Simulation summary

We ran DFT-r2SCAN on Ce1 Ni4 Pb1 in F-43m and found that its density is 10.71 g/cc, its E_hull (compound itself excluded from the hull) is 90 meV per atom, its atomisation energy per atom is 4.45 eV/atom and its density of states at the Fermi level is 0.67 per eV per atom.

We ran r2SCAN+U on Fe1 O4 Sb1 in P-421m and found that its density is 6.03 g/cc and its E_hull (compound itself excluded from the hull) is -81 meV per atom. As measured, Fe1 O4 Sb1 (rutile, P42/mnm) has a density of 6 g/cm³ (powder).

When Br1 Cl3 Nd4 O4 in P4mm is calculated with DFT-PBE, the density is 5.87 g/cc and the E_hull (compound itself excluded from the hull) is 10 meV per atom.

We ran DFT-r2SCAN on Ba1 Cu2 S4 in P42/mnm and found that its density is 4.23 g/cc, its E_hull (compound itself excluded from the hull) is 184 meV per atom and its atomisation energy per atom is 3.79 eV/atom.

We ran DFT-PBE on B2 Cu2 S3 in P31m and found that its density is 3.85 g/cc and its atomisation energy per atom is 4.36 eV/atom.

When Ag1 Co1 F6 in P-1 is calculated with r2SCAN+U, the density is 4.45 g/cc and the E_hull (compound itself excluded from the hull) is 15 meV per atom.

When H3 Ni1 Sr1 in Pm-3m is calculated with DFT-r2SCAN, the density is 5.08 g/cc, the E_hull (compound itself excluded from the hull) is 27 meV per atom, the atomisation energy per atom is 3.15 eV/atom and the density of states at the Fermi level is 0.18 per eV per atom.

We ran r2SCAN+rVV10 on Cl7 Rb3 V2 in Cmmm and found that its density is 3.13 g/cc, its E_hull (compound itself excluded from the hull) is 39 meV per atom and its atomisation energy per atom is 3.84 eV/atom.

We ran DFT-PBE on Cu1 P1 S4 Zn1 in I-4 and found that its density is 3.51 g/cc, its E_hull (compound itself excluded from the hull) is 15 meV per atom and its atomisation energy per atom is 3.29 eV/atom.

We ran DFT-r2SCAN on Li1 N2 Na1 in P63/mmc and found that its density is 2.17 g/cc, its E_hull (compound itself excluded from the hull) is -20 meV per atom, its atomisation energy per atom is 3.33 eV/atom and its density of states at the Fermi level is 0.26 per eV per atom.

When Cs2 Pb3 S4 in Ibam is calculated with DFT-PBE, the density is 4.84 g/cc, the E_hull (compound itself excluded from the hull) is -6 meV per atom and the atomisation energy per atom is 3.21 eV/atom.

We ran DFT-r2SCAN on NaCdF3 in Pna21 and found that its density is 4.67 g/cc, its E_hull (compound itself excluded from the hull) is 18 meV per atom and its atomisation energy per atom is 3.62 eV/atom.